## ReWO6 in P6/mmm, (0001)-oriented surface
r²SCAN results
adsorption energy of whole H2 in r2SCAN: -0.12 eV

## CuBi3Cs12O11 in P1
r2SCAN+rVV10 results
formation energy: -1.4 eV per atom

## HfCdCaS4 in P4122
r²SCAN results
binding energy of a hydrogen-like donor: 27.8 meV
orbital radius of a hydrogen-like donor: 18.0 Å
static permittivity that screens a point charge: 14.3

## Ti5Cu2O12 in P21/c, element: Cu
r2SCAN+U+rVV10 results
field gradient Vzz at Cu: -19.77 10²¹ V/m²
asymmetry η of the gradient at Cu: 0.10
quadrupole coupling of ⁶³Cu: 105.17 MHz
quadrupole resonance frequency of ⁶³Cu: 52.67 MHz

## Ac5AgS4 in P4/mmm, (110) surface
r2SCAN+rVV10 results
work function: 2.4 eV

## Nb2Zr3Ge3 in P63/mcm
r²SCAN results
formation energy: -0.8 eV per atom

## Ga5Os2Si in Cmm2, (001)-oriented surface
r²SCAN results
surface energy: 1.4 J/m²

## Ir15TbLa16O48 in P1
r2SCANh results
density: 9.76 g/cm³
energy above competing phases: 66 meV/atom

## SnZrTe in P4/nmm
r2SCAN+rVV10 results
magnetic moment: 0.0 μB per atom

## V3ZnO6 in R3, (0001)-oriented surface
r²SCAN results
remark: on the V side of (0001), O next to V, H to O
energy of H2O's fragments side by side in r2SCAN: -1.01 eV

## Tl2Ce2O7 in Fd-3m
r²SCAN results
magnetic moment: 0.0 μB per atom

## LaPtCd2 in Cmcm
r2SCAN+rVV10 results
density: 10.12 g/cm³
energy above competing phases: -26 meV/atom
cohesive energy: 4.00 eV/atom
states at Fermi level: 0.37 per eV per atom

## ordered W0.8Mo0.2 in I4/mmm
r²SCAN results
magnetic moment: 0.0 μB per atom

## gamma-ZnCl2
r2SCAN+U, scaled to measurement results
energy of Mn²⁺'s emission from r2SCAN+U: 2.39 eV

## CoFe3N4 in P-43m
r²SCAN results
volume: 11 Å³ per atom

## Cu3Pt3Ru4Ir2O24 in Immm
r²SCAN results
remark: the magnetic order is undecided
largest atomic moment: 0.77 μB
magnetisation: 0.05 T
size of the spin polarisation at Fermi level: 7 %
lead of parallel spins over the best other order: -7 meV per magnetic atom

## VTiC in R-3m
r²SCAN results
volume: 12 Å³ per atom

## In2PtPd in Fm-3m, (211)-oriented surface
r2SCAN+rVV10 results
work function: 4.5 eV

## Co4NbP2 in P42/mnm
r²SCAN results
bulk modulus: 224 GPa

## Ba3TiO5 in P4/nmm
r²SCAN results
volume: 18 Å³ per atom

## HgTi2O in P-3m1
r²SCAN results
bulk modulus: 144 GPa

## Cu2Pt6Ta in P-31m
r²SCAN results
formation energy: -0.3 eV per atom

## Os3S8 in R-3
r²SCAN results
density: 7.47 g/cm³
cohesive energy: 4.71 eV/atom
states at Fermi level: 0.473 per eV per atom

## ErRbS2 in R-3m, (10-14)-oriented surface
r²SCAN results
remark: 4f levels left out
ionization energy: 4.7 eV